Computed values

- WNb in R-3m: AM05 (remark: doubtful: it includes the strain energy of another functional's geometry) relative energy vs. the Cmme polymorph 478.5 meV/atom